Computed values

[DFT-HSE06] Ta2V3Cr [R-3m]: atomic volume = 14.5 A^3/atom
[optB88-vdW] Cs4TlICl4 [I4/m] (remark: doubtful: it includes the strain energy of another functional's geometry): enthalpy of formation = -1.94 eV atom⁻¹
[G0W0+BSE] CrVO4-type aluminum orthophosphate: lowest direct exciton binding energy = 0.759 eV, photon energy of the first optically allowed exciton resonance = 8.240 eV, index of refraction n at a wavelength of 589 nm accounting for electron-hole attraction = 1.631 [experiment: AlPO4 (berlinite, hexagonal, P3121): refractive index = 1.529 (at 589 nm)]
[DFT (LDA)] ZnCdSe2 [P3m1], 1/1 SL: atomic volume = 24.2 A^3/atom
[DFT-PBEsol] tetragonal scheelite BiVO4 [I41/a]: enthalpy of formation = -2.02 eV atom⁻¹
[TASK] In4AlSb5 [I-4m2]: calculated energy band gap = 0.76 eV
[DFT-r2SCAN] Ag2Zn3Al3 [R32]: unit cell dimension a = 7.093 angstrom, unit cell dimension c = 8.692 angstrom, density = 6.482 g/cm³, average distance from each atom to its closest neighbor = 2.580 angstrom
[DFT-PBEsol] InGaPSb [P3m1], sheared by +4.5% between the [0001] and [1-100] axes (remark: without LO-TO splitting): highest-frequency Γ mode without LO–TO splitting = 327 1/cm
[DFT-PBEsol] Ti4AuAg [P4/mmm]: lowest optical phonon frequency at Γ (imaginary shown as negative) = 73.26 1/cm, 300 K lattice-scattering resistivity in the basal plane = 44.36 micro-ohm cm, phonon-induced electrical resistivity in the c direction at room temperature = 40.97 micro-ohm cm, electron-phonon coupling strength λ = 0.639, mean free path of electrons at room temperature = 4.884 nm
[revTPSS] Pd3PtSn4 [Pm]: average DOS within approximately ±0.4 eV of the Fermi level = 0.276 states/eV per atom
[DFT-r2SCAN] Ir2PtNi [I-4m2], under biaxial strain of -0.75% in the (001) plane: strain component in the direction normal to (001) = 0.707 %
[rVV10] CuAu-ordered copper aluminum selenide [P-4m2], -1.6% [110] uniaxial strain (remark: without LO-TO splitting): highest-frequency Γ mode without LO–TO splitting = 354 1/cm
[SCAN+rVV10] ZrTi2Pt3Si3 [P3m1]: calculated direct band gap = 1.635 eV
[DFT (LDA)] HfZrS2Te2 [P3m1]: average DOS within approximately ±0.2 eV of the Fermi level = 0.284 states/eV per atom
[DFT-r2SCAN] VW3 [I4/mmm]: average DOS within approximately ±0.4 eV of the Fermi level = 0.428 states/eV per atom
[DFT-PBEsol] layered lithium cobaltate [R-3m], +3.6% [1-100] uniaxial strain, lateral dimensions fixed: strain energy = 11.18 meV per atom, uniaxial stress (tension positive) = 12.30 GPa